First-principles data

When V2NbSi6 (space group C222) is calculated with N12, the mean atomic volume is 13 A^3/atom.